| Formula | Symmetry | Theory | Remark | Formation energy [eV/atom] |
|---|---|---|---|---|
| Ga2Al2B3P7 | Imm2 | DFT-PBEsol | - | -0.3 |
| YMgNS | P4/mmm, no. 123 | LAK | - | -1.6 |
| ZrSe2I2 | C2/m | GAM | doubtful: it includes the strain energy of another functional's geometry | -0.7 |
| Sr4Zn2SbAsBi2 | Cm | PBEsol+D3 | doubtful: it includes the strain energy of another functional's geometry | -0.8 |
| WZr2S6 | C2/m, no. 12 | rVV10 | - | -1.3 |
| Er3Sb2Te | P-3m1, no. 164 | PET-OMat-S (machine-learned potential) | - | -1.2 |
| WNb4C2N3 | P-6m2, no. 187 | r2SCAN+SOC | - | -0.9 |
| AuCsTe | Cmcm, no. 63 | DFT-r2SCAN | - | -0.8 |
| NbSc3N4 | Cmmm, no. 65 | vdW-DF3-opt1 | - | -2.1 |
| GaInLi2S4 | I-4, no. 82 | MACE-MPA-0 (machine-learned potential) | - | -1.0 |
| La5TiAl2C2 | I4/mmm | DFT-HSE06 | - | -0.3 |
| SnAl2CaO6 | R3, no. 146 | DFT (LDA) | - | -3.0 |
| Hg3STe2 | P63mc | DFT-r2SCAN | - | -0.2 |
| Y6SbAs3Se2 | C2, no. 5 | PET-OMat-S (machine-learned potential) | - | -1.6 |
| PtBa2H4 | I4/mmm, no. 139 | RPA@r2SCAN | - | -0.6 |
| AuInSn | F-43m | SCAN+rVV10 | - | -0.3 |
| MgCdSSe | Cm, no. 8 | DFT-PBEsol | - | -1.0 |
| GaAlP2Te6Se2 | P1, no. 1 | r2SCAN+D3(BJ)-ATM | - | -0.2 |
| Lu4C2SSe | P-6m2 | DFT-PBEsol | - | -1.3 |
| MgLu3O | Pmmm | r2SCAN+D3(BJ) | - | -1.2 |
| PbSi4C5 | I-4m2, no. 119 | BLYP | doubtful: it includes the strain energy of another functional's geometry | 0.2 |
| GaHg2CuTe2S2 | P1, no. 1 | PET-OMat-S (machine-learned potential) | - | -0.3 |
| Zn3HgMg2O6 | P3m1, no. 156 | DFT-HSE06 | - | -1.7 |
| Zn6AgPt | P-6m2, no. 187 | MS0 | - | -0.2 |